formula & case & functional & remark & result \\
\hline
Sr-substituted polar orthorhombic HfO$_{2}$ with Sr on 3.12% of cation sites, having compensating vacancies on 1.56% and uncompensated vacancies on 1.56% of its O sites & stress-free, one quasi-random Hf31SrO62 cell, single domain, axis 1 the long one and 3 along the polarization as counted from fluorite & r²SCAN+rVV10 & not checked against measurements & elastic constant C11 384 GPa; elastic constant C22 382 GPa; elastic constant C33 377 GPa; elastic constant C23 125 GPa; elastic constant C13 116 GPa; elastic constant C12 149 GPa \\
polar orthorhombic (Pca21) Hf$_{0.5}$Zr$_{0.5}$O$_{2}$ with Si on 3.12% of the cation sites and Ce on 3.12% of the cation sites & stress-free, one quasi-random Hf15Zr15SiCeO64 cell, single domain, axis 1 the long one and 3 along the polarization as counted from fluorite & GGA-PBEsol & not checked against measurements & elastic constant C11 366 GPa; elastic constant C22 370 GPa; elastic constant C33 355 GPa; elastic constant C23 129 GPa; elastic constant C13 115 GPa; elastic constant C12 147 GPa \\
polar orthorhombic (Pca21) ZrO$_{2}$ with N on 1.56% of the anion sites and H on 1.56% of the anion sites & stress-free, Zr32O62NH cell, single domain, axis 1 the long one and 3 along the polarization as counted from fluorite & GGA-PBEsol & not checked against measurements & elastic constant C11 369 GPa; elastic constant C22 374 GPa; elastic constant C33 368 GPa; elastic constant C23 127 GPa; elastic constant C13 115 GPa; elastic constant C12 147 GPa \\
polar orthorhombic (Pca21) Hf$_{0.5}$Zr$_{0.5}$O$_{2}$ with Y on 6.25% of the cation sites and W on 3.12% of the cation sites & stress-free, one quasi-random Zr15Hf14Y2WO64 cell, single domain, axis 1 the long one and 3 along the polarization as counted from fluorite & r²SCAN & not checked against measurements & elastic constant C11 336 GPa; elastic constant C22 384 GPa; elastic constant C33 380 GPa; elastic constant C23 124 GPa; elastic constant C13 99 GPa; elastic constant C12 127 GPa \\
Ca-substituted polar orthorhombic Hf$_{0.5}$Zr$_{0.5}$O$_{2}$ with Ca on 3.12% of cation sites, having compensating vacancies on 1.56% and uncompensated vacancies on 1.56% of its O sites & stress-free, one quasi-random Zr16Hf15CaO62 cell, single domain, axis 1 the long one and 3 along the polarization as counted from fluorite & r²SCAN & not checked against measurements & elastic constant C11 349 GPa; elastic constant C22 392 GPa; elastic constant C33 387 GPa; elastic constant C23 131 GPa; elastic constant C13 109 GPa; elastic constant C12 139 GPa \\
wz-GaN:Ca,Si with 16.7% Ca and 16.7% Si as percentages of all cation sites & (0001) film at 0% biaxial strain, one quasi-random Ga32Ca8Si8N48 cell, single domain & DFT-LDA & not checked against measurements & elastic constant C11 285 GPa; elastic constant C12 128 GPa; elastic constant C13 105 GPa; elastic constant C33 293 GPa; elastic constant C44 76 GPa \\
polar orthorhombic (Pca21) ZrO$_{2}$ with Ge on 3.12% of the cation sites and Ce on 3.12% of the cation sites & stress-free, one quasi-random Zr30GeCeO64 cell, single domain, axis 1 the long one and 3 along the polarization as counted from fluorite & GGA-PBEsol & not checked against measurements & elastic constant C11 334 GPa; elastic constant C22 366 GPa; elastic constant C33 362 GPa; elastic constant C23 127 GPa; elastic constant C13 108 GPa; elastic constant C12 134 GPa \\
polar orthorhombic (Pca21) Hf$_{0.5}$Zr$_{0.5}$O$_{2}$ with Al on 6.25% of the cation sites and Ta on 6.25% of the cation sites & (001) film at 0% biaxial strain, one quasi-random Hf14Zr14Al2Ta2O64 cell, single domain, axis 1 the long one and 3 along the polarization as counted from fluorite & DFT-LDA & not checked against measurements & elastic constant C11 381 GPa; elastic constant C22 397 GPa; elastic constant C33 391 GPa; elastic constant C23 137 GPa; elastic constant C13 119 GPa; elastic constant C12 151 GPa \\